Calculated properties

Within PBEsol, the (100) surface of Y4N3 in I4/mmm (7.3 Å film) is found to have a vacuum work function of 2.4 eV. A (001)-oriented slab of Fe₄Zn₃ (around 10 Å thick, {100} surface in the parent cubic setting, substitutional Ag on the outermost Zn sites) was studied in SCAN+rVV10, where its vacuum work function equals 4.4 eV. A (100)-oriented surface of tetragonal AlNaSi in P4/nmm (film 10.3 angstroms in thickness) was studied in LDA, where its vacuum work function equals 3.7 eV. A (010)-oriented surface of orthorhombic Al₆Ir₅Rh in Cmmm (film 19.0 angstroms in thickness) was studied in r²SCAN+SOC, where its vacuum work function equals 5.1 eV. Within HSEsol, a (101̄0)-oriented surface of rhombohedral Al₂Ti₃W₃ in R32 (film 10.2 angstroms in thickness) is found to have a vacuum work function of 4.0 eV. Within PBEsol, a (100)-oriented slab of GaPd₂Y (approximately 7 Å thick, with In on the outermost Ga sites) is found to have a vacuum work function of 4.4 eV. Within r²SCAN+rVV10+SOC, a (110)-oriented surface of monoclinic BaPt₂Sb₂ in C2/m (film 19.1 angstroms in thickness) is found to have a vacuum work function of 3.8 eV. A (110)-oriented surface of tetragonal Ca₅Mg₄Sr in P4/mmm (film 5.6 angstroms in thickness) was studied in HSE06, where its vacuum work function equals 2.9 eV. A (100)-oriented surface of tetragonal Ge₂NSc₂Ti₂ in I4/mmm (film 4.0 angstroms in thickness) was studied in HSE06, where its vacuum work function equals 3.2 eV. Within LDA, the (100) surface of Ni2MnGa in I4/mmm (7.5 Å film) is found to have a vacuum work function of 4.8 eV. A (001)-oriented surface of orthorhombic Ge₃Sc in Cmcm (film 7.6 angstroms in thickness) was studied in LDA, where its vacuum work function equals 4.4 eV. The (001) surface of FeCo2 in C2/m (11.9 Å film) was studied in PBEsol, where its vacuum work function equals 4.4 eV. Within PBEsol, a (110)-oriented surface of tetragonal C₅Ta₃TiV in I4mm (film 8.7 angstroms in thickness) is found to have a vacuum work function of 3.8 eV. Within HSE06, a (112̄0)-oriented slab of PtTeY₂ (thickness: approx. 12 Å, indexing: ordered cell, substitution: Pd for outermost Pt) is found to have a vacuum work function of 3.2 eV. A (100) film of NbPd (about 9 Å thick (on the ordered crystal's own axes), with V for the outermost Nb) was studied in v2-sregTM (remark: doubtful), where its vacuum work function equals 4.3 eV. Within PBEsol, a (100)-oriented surface of tetragonal AlMoSb in I4mm (film 8.6 angstroms in thickness) is found to have a vacuum work function of 4.4 eV. A (100)-oriented surface of tetragonal Ba₂IrO₄ in I4/mmm (film 8.0 angstroms in thickness) was studied in HSE03, where its vacuum work function equals 3.5 eV. Within HISS+SOC, a (100)-oriented surface of tetragonal SbY₂ in I4/mmm (film 4.4 angstroms in thickness) is found to have a vacuum work function of 3.4 eV. A (110) film of Ti2NbRu3 (about 9 Å thick ({110} on the underlying cubic axes), with Co for the outermost Ru) was studied in HISS, where its vacuum work function equals 4.5 eV. Within r2SCAN, a (001)-oriented surface of cubic GeNb₄Se₈ in F4̄3m (film 15.6 angstroms in thickness) is found to have a vacuum work function of 4.7 eV. Within HSE06, the (001) surface of TaNi in P4/nmm (5.8 Å film) is found to have a vacuum work function of 4.5 eV. A (110)-oriented slab of GeNiTi (thickness: approx. 8 Å, indexing: ordered cell, substitution: Sn for outermost Ge) was studied in optB88-vdW, where its vacuum work function equals 4.5 eV. Within HSE06, a (100)-oriented surface of orthorhombic Ca₂CuPd₂ in Fdd2 (film 4.8 angstroms in thickness) is found to have a vacuum work function of 3.2 eV. A (001)-oriented surface of monoclinic Al₂Fe₈Si in C2/m (film 15.8 angstroms in thickness) was studied in N12, where its vacuum work function equals 4.0 eV.